Within HSE, Mo substituting for vanadium in tantalum vanadium germanide (TaV2Ge6) in C222 (sublattice concentration 1/8) is found to have a ΔE_sub of 0.17 eV.

Cr substituting for V in VMoRu in P4/nmm (1 in 8) was studied in HSE03, where its DOS within ~0.4 eV of EF equals 0.583 states/eV per atom.

the Mn-Ni-Cu compound MnNiCu2 in I-4m2 was studied in MS-B86bl (remark: doubtful: it includes the strain energy of another functional's geometry), where its ΔEf equals -0.07 eV/atom.

A (11-20)-oriented surface of copper indium sulfide (CuInS2) in R3m (film 9.7 angstroms in thickness) was studied in GGA-PBEsol, where its γ_surf equals 0.43 J/m^2.